NaMnAs [P4/nmm] | r2SCAN+rVV10 | crystal density 4.20 g/cm^3 | cohesive energy per atom 3.22 eV/atom [observed: density = 4.09 g/cm³ (Cu2Sb type, measured density)]
K3TaMn2As4 [Cm] | r2SCAN+rVV10 | crystal density 4.36 g/cm^3 | formation energy with respect to competing phases 101 meV atom⁻¹ | cohesive energy per atom 3.59 eV/atom
Gd2AgGa3 [P3m1] | r2SCAN | crystal density 8.20 g/cm^3 | formation energy with respect to competing phases 34 meV atom⁻¹ | cohesive energy per atom 3.84 eV/atom | DOS at EF 0.21 per eV per atom
Ba2RuP [P4/nmm] | r2SCAN | crystal density 4.71 g/cm^3 | formation energy with respect to competing phases 57 meV atom⁻¹ | cohesive energy per atom 4.16 eV/atom | DOS at EF 0.41 per eV per atom
pyrite-type platinum diantimonide | r2SCAN+rVV10 | crystal density 10.71 g/cm^3 | formation energy with respect to competing phases -199 meV atom⁻¹ | cohesive energy per atom 4.43 eV/atom [observed: density = 10.964 g/cm³ (300 K)]
ScFe4Al8 [I4/mmm] | PBE | crystal density 4.35 g/cm^3 | formation energy with respect to competing phases -32 meV atom⁻¹ | cohesive energy per atom 4.36 eV/atom | DOS at EF 0.48 per eV per atom
Tm2Ge(TeO6)(TeO3)2 [P3] | r2SCAN+rVV10 | crystal density 6.24 g/cm^3 | formation energy with respect to competing phases 107 meV atom⁻¹